crystal, case, method, remark, shortest Rh–Rh bond length [angstrom], longest Rh–Rh bond [angstrom], Rh–Si bond length to the adsorbate [angstrom], Rh–Br bond length to the adsorbate [angstrom]
pristine Rh(111), "surface Rh atom (bonded to 9 Rh, and to Si and Br of the adsorbate; 0.2 Å above the adsorbate-free surface's top heavy atom) beside reacted SiBr4 (split into BrSi (on Rh) and 3 × Br (on Rh)), coverage 1.01 per nm²", r²SCAN+rVV10, other products may be lower, 2.71, 2.79, 2.34, 2.55